First-principles data

## orthorhombic rubidium pentafluoroantimonate(III) [Cmcm], (001) surface plane, film 16.9 angstroms in thickness
r²SCAN results
calculated min. direct gap: 5.077 eV

## cubic Fr2Se(110) [Fm-3m], film 14.9 angstroms in thickness
r²SCAN results
electron affinity χ: 1.60 eV

## monoclinic ordered Cs0.5K1.5MgPb [Pm]
r2SCAN+rVV10 results
calculated electronic gap between occupied and empty levels: 0.112 eV

## trigonal HfTiNbN3 [P3m1]
MACE-MPA-0 (machine-learned potential) results
lowest ω_opt(Γ) (< 0 if imaginary): 98.28 1/cm

## tetragonal Pd5SnSi [P4/mmm], neutral Sn vacancy, 28-atom host supercell, chemical potentials taken from the elemental phases
PET-OMat-S (machine-learned potential) results
energy of formation: 2.88 eV

## rhombohedral RbLi2SbBr6(10-10) [R-3], film 7.9 angstroms in thickness
EV93 results
electron affinity χ: 4.13 eV

## K2B2S7 [P-1], Sr substituting for K, 1 in 8
HSE06 results
energy of substitution: -0.38 eV

## tetragonal Ti3Mo2Ni [P4/mmm]
HSE06 results
ΔHf: -0.14 eV atom⁻¹